Calculated properties

## Ag1 Ba1 Mg2 Pt1 (I4mm)
r2SCAN meta-GGA results
absorptive part of the interband relative permittivity at 0.5 eV: 45
absorptive part of the interband relative permittivity at 0.75 eV: 48
absorptive part of the interband relative permittivity at 1 eV: 53
absorptive part of the interband relative permittivity at 1.25 eV: 30
absorptive part of the interband relative permittivity at 1.5 eV: 17
absorptive part of the interband relative permittivity at 2 eV: 8.8

## Ca2 Pt2 Si1 (Fdd2)
r2SCAN meta-GGA results
absorptive part of the interband relative permittivity at 3 eV: 7.0
absorptive part of the interband relative permittivity at 5 eV: 6.1

## Al2 Cu3 Mg1 (P4/mmm)
r2SCAN meta-GGA results
absorptive part of the interband relative permittivity at 3 eV: 11
absorptive part of the interband relative permittivity at 5 eV: 5.0

## Ba1 Mg2 Pt1 Zn1 (I4mm)
r2SCAN meta-GGA results
absorptive part of the interband relative permittivity at 3 eV: 7.2
absorptive part of the interband relative permittivity at 5 eV: 2.8

## Ca1 Ir2 Sc1 Zr1 (I4̄m2)
r2SCAN meta-GGA results
absorptive part of the interband relative permittivity at 0.5 eV: 39
absorptive part of the interband relative permittivity at 0.75 eV: 26
absorptive part of the interband relative permittivity at 1 eV: 16
absorptive part of the interband relative permittivity at 1.25 eV: 16
absorptive part of the interband relative permittivity at 1.5 eV: 16
absorptive part of the interband relative permittivity at 2 eV: 18

## ordered ZrGe₀.₅Si₀.₅Se (P4̄m2)
r2SCAN meta-GGA results
absorptive part of the interband relative permittivity at 0.5 eV: 59
absorptive part of the interband relative permittivity at 0.75 eV: 13
absorptive part of the interband relative permittivity at 1 eV: 9.9
absorptive part of the interband relative permittivity at 1.25 eV: 13
absorptive part of the interband relative permittivity at 1.5 eV: 12
absorptive part of the interband relative permittivity at 2 eV: 12

## Ga4 Mg1 Rh2 (P4₂/mnm)
r2SCAN meta-GGA results
absorptive part of the interband relative permittivity at 3 eV: 18
absorptive part of the interband relative permittivity at 5 eV: 9.4

## Cu2 Pd1 Y2 (C2/m)
r2SCAN meta-GGA results
absorptive part of the interband relative permittivity at 0.5 eV: 72
absorptive part of the interband relative permittivity at 0.75 eV: 50
absorptive part of the interband relative permittivity at 1 eV: 40
absorptive part of the interband relative permittivity at 1.25 eV: 28
absorptive part of the interband relative permittivity at 1.5 eV: 22
absorptive part of the interband relative permittivity at 2 eV: 13

## B12 Np1 (Fm3̄m)
r2SCAN meta-GGA results
absorptive part of the interband relative permittivity at 0.5 eV: 11
absorptive part of the interband relative permittivity at 0.75 eV: 11
absorptive part of the interband relative permittivity at 1 eV: 13
absorptive part of the interband relative permittivity at 1.25 eV: 11
absorptive part of the interband relative permittivity at 1.5 eV: 11
absorptive part of the interband relative permittivity at 2 eV: 17

## Al4 Au3 La2 Mg1 (P4̄m2)
r2SCAN meta-GGA results
absorptive part of the interband relative permittivity at 0.5 eV: 49
absorptive part of the interband relative permittivity at 0.75 eV: 35
absorptive part of the interband relative permittivity at 1 eV: 21
absorptive part of the interband relative permittivity at 1.25 eV: 18
absorptive part of the interband relative permittivity at 1.5 eV: 16
absorptive part of the interband relative permittivity at 2 eV: 15

## Ba3SrTe2O9 (P-3m1)
r2SCAN meta-GGA results
absorptive part of the interband relative permittivity at 0.5 eV: 9.0
absorptive part of the interband relative permittivity at 0.75 eV: 6.7
absorptive part of the interband relative permittivity at 1 eV: 6.6
absorptive part of the interband relative permittivity at 1.25 eV: 6.3
absorptive part of the interband relative permittivity at 1.5 eV: 4.3
absorptive part of the interband relative permittivity at 2 eV: 1.4

## Au2 Sc1 Zn1 (P4/mmm)
r2SCAN meta-GGA results
absorptive part of the interband relative permittivity at 3 eV: 12
absorptive part of the interband relative permittivity at 5 eV: 8.5

## Mn1 Ni1 Si1 (P6̄2m)
r2SCAN meta-GGA results
absorptive part of the interband relative permittivity at 3 eV: 15
absorptive part of the interband relative permittivity at 5 eV: 7.8

## Ge1 Hf3 Sb2 Zr3 (P6̄2m)
r2SCAN meta-GGA results
absorptive part of the interband relative permittivity at 3 eV: 8.2
absorptive part of the interband relative permittivity at 5 eV: 7.2

## Al1 Pt1 Te4 (C2/m)
r2SCAN+rVV10 results
absorptive part of the interband relative permittivity at 3 eV: 11
absorptive part of the interband relative permittivity at 5 eV: 9.4

## Al4 Eu1 (I4/mmm)
r2SCAN meta-GGA results
absorptive part of the interband relative permittivity at 0.5 eV: 46
absorptive part of the interband relative permittivity at 0.75 eV: 32
absorptive part of the interband relative permittivity at 1 eV: 34
absorptive part of the interband relative permittivity at 1.25 eV: 25
absorptive part of the interband relative permittivity at 1.5 eV: 26
absorptive part of the interband relative permittivity at 2 eV: 29

## Ir1 Ta1 Ti1 V1 (F4̄3m)
r2SCAN meta-GGA results
absorptive part of the interband relative permittivity at 0.5 eV: 47
absorptive part of the interband relative permittivity at 0.75 eV: 46
absorptive part of the interband relative permittivity at 1 eV: 37
absorptive part of the interband relative permittivity at 1.25 eV: 30
absorptive part of the interband relative permittivity at 1.5 eV: 33
absorptive part of the interband relative permittivity at 2 eV: 32

## L21 Ni₂ZnGe
r2SCAN meta-GGA results
absorptive part of the interband relative permittivity at 3 eV: 7.7
absorptive part of the interband relative permittivity at 5 eV: 7.1

## Mg2Cu2In (C2/m)
r2SCAN meta-GGA results
absorptive part of the interband relative permittivity at 3 eV: 11
absorptive part of the interband relative permittivity at 5 eV: 3.3

## Cu5 Ge1 (R32)
r2SCAN meta-GGA results
absorptive part of the interband relative permittivity at 3 eV: 8.2
absorptive part of the interband relative permittivity at 5 eV: 7.3

## Ru2AlGe (Fm-3m)
r2SCAN meta-GGA results
absorptive part of the interband relative permittivity at 3 eV: 16
absorptive part of the interband relative permittivity at 5 eV: 5.5

## C15 EuPt₂
r2SCAN meta-GGA results
absorptive part of the interband relative permittivity at 0.5 eV: 56
absorptive part of the interband relative permittivity at 0.75 eV: 47
absorptive part of the interband relative permittivity at 1 eV: 31
absorptive part of the interband relative permittivity at 1.25 eV: 21
absorptive part of the interband relative permittivity at 1.5 eV: 23
absorptive part of the interband relative permittivity at 2 eV: 25

## Al4 Au4 La1 (P4₂/nmc)
r2SCAN meta-GGA results
absorptive part of the interband relative permittivity at 0.5 eV: 73
absorptive part of the interband relative permittivity at 0.75 eV: 45
absorptive part of the interband relative permittivity at 1 eV: 45
absorptive part of the interband relative permittivity at 1.25 eV: 37
absorptive part of the interband relative permittivity at 1.5 eV: 26
absorptive part of the interband relative permittivity at 2 eV: 21

## ordered LaPt₂In₀.₅Ga₁.₅ (P4̄m2)
r2SCAN meta-GGA results
absorptive part of the interband relative permittivity at 0.5 eV: 85
absorptive part of the interband relative permittivity at 0.75 eV: 58
absorptive part of the interband relative permittivity at 1 eV: 37
absorptive part of the interband relative permittivity at 1.25 eV: 17
absorptive part of the interband relative permittivity at 1.5 eV: 15
absorptive part of the interband relative permittivity at 2 eV: 13